| Compound | Space group | Method | Remark | Energy of mixing from LiO and LiS in the P63/mmc structure [meV/atom] |
|---|---|---|---|---|
| Li4O3S | P3m1 | DFT-PBE | doubtful: the cell and its end members may not have kept one structure | 85.49 |